Simulation summary

Crystal	Space group	Method	Remark	Density of states N(E) averaged over approximately E_F ± 0.4 eV [states/eV per atom]	Degree of spin polarisation around E_F [%]	Maximum atom-resolved spin moment [μ_B]
intermetallic Mn2CoSn	F-43m, No. 216	DFT (LDA)	doubtful	1.039	46.16	2.743
intermetallic FeNiZn4Cd2	P4/mmm, No. 123	DFT-r2SCAN	-	0.393	-24.89	2.627